Computed values

Crystal  System  Method  Shortest Si–Co bond length between adsorbate and surface [angstrom]  Longest Si-H bond length in the adsorbate [angstrom]  Adsorbate Si–Cl bond length [angstrom]
adsorbed SiH2Cl on CoSi(100) (mixed Co/Si termination, PF3 precoverage 4.3 nm⁻²)  1.17 nm² cell  rev-vdW-DF2  2.27  1.50  2.10